{"formula": "(11-20) hexagonal KCuSe surface", "sg": "No. 194", "case": "8.2 Å film", "xc": "PET-OMAD-S (machine-learned potential)", "surface energy [J/m^2]": 0.39}
{"formula": "(010) orthorhombic ScWO4 surface", "sg": "No. 65", "case": "3.5 Å film", "xc": "DFT (r2SCAN)", "⟨dNN⟩ [Å]": 1.973, "geometric slab thickness excluding atomic radii [Å]": 2.460, "smallest interatomic separation [Å]": 1.943}
{"formula": "(010) monoclinic PtCu2Al surface", "sg": "No. 12", "case": "5.5 Å film", "xc": "hybrid DFT (HSE06)", "DOS near EF (about ±0.2 eV) [states/eV per atom]": 0.352}
{"formula": "trigonal U2N2Te", "sg": "No. 164", "case": "neutral uranium monovacancy, 30-atom cell, from the pure elements", "xc": "DFT-PBEsol", "E_f [eV]": 3.24}
{"formula": "HfZr4MoN6", "sg": "Pm", "case": "neutral N vacancy (next to 1 Hf and 5 Zr), 24-atom cell, from the pure elements", "xc": "MACE-MPA-0 (machine-learned potential)", "E_f [eV]": 2.85}
{"formula": "(010) monoclinic MgCd2O3 surface", "sg": "No. 9", "case": "5.2 Å film", "xc": "hybrid DFT (HSE06)", "computed VBM–CBM gap [eV]": 2.71}
{"formula": "(001) monoclinic SrZrO3 surface", "sg": "No. 15", "case": "11.1 Å film", "xc": "hybrid DFT (HSE06)", "electron affinity (EA) [eV]": 1.41}
{"formula": "rhombohedral LaAuO", "sg": "No. 166", "xc": "r2SCAN+D3(BJ)-ATM", "hole effective mass (harmonic mean over directions) [m_e]": 1.051}
{"formula": "cubic Rb2KCoH6", "sg": "No. 225", "xc": "PET-OMat-S+D3(BJ) (machine-learned potential)", "softest optical mode frequency at q = 0 (negative if unstable) [1/cm]": 85.30}
{"formula": "(110) tetragonal TaNiAl2 surface", "sg": "No. 123", "case": "8.0 Å film", "xc": "DFT (r2SCAN)", "DOS near EF (about ±0.2 eV) [states/eV per atom]": 0.461}
{"formula": "stannite Cu2CdSnSe4", "sg": "I-42m", "case": "Mn substituting for Cu, 1 in 10", "xc": "vdW-DF2", "remark": "doubtful: the moment doesn't fit the electron count, so bands are partly filled on this k-mesh", "net spin magnetic moment per cell [μB]": 4.391, "largest local magnetic moment (spin contribution) [μB]": 4.401}
{"formula": "(10-10) hexagonal TiCoAl surface", "sg": "No. 189", "case": "13.9 Å film", "xc": "PET-OMat-S (machine-learned potential)", "surface energy [J/m^2]": 1.91}
{"formula": "Cs2PtH4", "sg": "P42/mnm", "case": "(100) surface, 15.2 Å film", "xc": "hybrid DFT (HSE06)", "surface energy [J/m^2]": 0.17}
{"formula": "BaAgCuAs2", "sg": "P4/nmm", "xc": "HSE03", "computed VBM–CBM gap [eV]": 0.00}
{"formula": "B2 BeTi", "case": "neutral titanium-on-beryllium antisite, 64-atom cell", "xc": "DFT-PBEsol", "remark": "doubtful: the moment doesn't fit the electron count, so bands are partly filled on this k-mesh", "net spin magnetic moment per cell [μB]": 1.147, "largest local magnetic moment (spin contribution) [μB]": 0.520}
{"formula": "monoclinic MoOCl3", "sg": "No. 5", "xc": "hybrid DFT (HSE06)", "computed energy gap between occupied and unoccupied states [eV]": 1.754, "largest local magnetic moment (spin contribution) [μB]": 0.481}
{"formula": "orthorhombic HfTi2AlN", "sg": "No. 63", "xc": "r2SCAN+SOC", "DOS near EF (about ±0.2 eV) [states/eV per atom]": 0.476}
{"formula": "Ca2Ir2In", "sg": "P4/mbm", "case": "(100) surface, 10.3 Å film", "xc": "DFT (LDA)", "workfunction [eV]": 2.46}
{"formula": "trigonal FeCoNi3", "sg": "No. 156", "xc": "PBEsol+DMFT", "largest local d moment surviving at long times in the paramagnet [μB]": 1.796, "largest instantaneous d-shell magnetic moment [μB]": 2.368}
{"formula": "K2HgCl4", "sg": "C2/m", "case": "(010) surface, 10.4 Å film", "xc": "WC", "electron affinity (EA) [eV]": 4.38}
{"formula": "(001) tetragonal Ti2Te surface", "sg": "No. 139", "case": "13.1 Å film", "xc": "DFT (r2SCAN)", "DOS near EF (about ±0.2 eV) [states/eV per atom]": 1.116}
{"formula": "NbW4", "sg": "C2/m", "case": "(110) surface, 8.5 Å film", "xc": "DFT-PBEsol", "surface energy [J/m^2]": 3.77}
{"formula": "ZrTi6Si4", "sg": "R-3m", "xc": "DFT (r2SCAN)", "density [g/cm3]": 4.630, "⟨dNN⟩ [Å]": 2.647, "cell length a [Å]": 5.416, "c [Å]": 20.79, "average bond length from Si to its 10 closest atoms [Å]": 2.779}
{"formula": "trigonal Hf3Ta2S3Se7", "sg": "No. 156", "xc": "OFR2", "DOS near EF (about ±0.4 eV) [states/eV per atom]": 0.327}
{"formula": "(11-20) rhombohedral ordered Ba0.5Sr0.25Ca0.25 surface", "sg": "No. 160", "case": "6.2 Å film", "xc": "hybrid DFT (HSE06)", "remark": "doubtful: it includes the strain energy of another functional's geometry", "surface energy [J/m^2]": 0.35}
{"formula": "rhombohedral Ta2NbP3", "sg": "No. 155", "xc": "PET-OMAD-S (machine-learned potential)", "compression modulus [GPa]": 191}
{"formula": "rhombohedral SrCdAsI", "sg": "No. 166", "case": "2D sheet, 2 layers", "xc": "rVV10", "cleavage energy Ecl [J/m^2]": 0.25}
{"formula": "(110) tetragonal Pt3Zn2 surface", "sg": "No. 123", "case": "4.0 Å film", "xc": "DFT (r2SCAN)", "DOS near EF (about ±0.2 eV) [states/eV per atom]": 0.534}
{"formula": "Mg2Cd3Se2Te3", "sg": "Imm2", "case": "(100) surface, 6.7 Å film", "xc": "DFT (LDA)", "remark": "doubtful: the cells may differ in a second way, such as a distortion that only some of them made, so their differences needn't come from the stated change", "electron affinity (EA) [eV]": 3.95}
{"formula": "LaCuIn", "sg": "P-62m", "case": "(10-10) surface, 19.3 Å film", "xc": "DFT (r2SCAN)", "workfunction [eV]": 2.79}
{"formula": "Al5As2Sb3", "sg": "Cm", "case": "Sn substituting for Sb (site 2 of 2), 1 in 9", "xc": "DFT (r2SCAN)", "remark": "doubtful", "net spin magnetic moment per cell [μB]": 0.105, "largest local magnetic moment (spin contribution) [μB]": 0.012}
{"formula": "tetragonal Ti5Rh4Pd", "sg": "No. 123", "xc": "r2SCAN+D3(BJ)", "DOS near EF (about ±0.2 eV) [states/eV per atom]": 1.120}